DFT results

When BaAl2Ge2 (space group Pnma) is calculated with r2SCAN meta-GGA, the Ge 4p electron count per atom (filled states) is 3.4 and the barycentre of the filled part of the Ge 4p band referenced to the Fermi energy is -2.86 eV.

We ran r2SCAN meta-GGA on La10GaSi5 (space group C2) and found that its mass density is 5.78 g/cm^3.